Simulation summary

Q: What does DFT (r2SCAN) give for Na_{Ta} in rock-salt TaC in Fm-3m (1 in 27)?
A: The D(E) averaged from about 0.4 eV below to about 0.4 eV above EF is 0.264 states/eV per atom.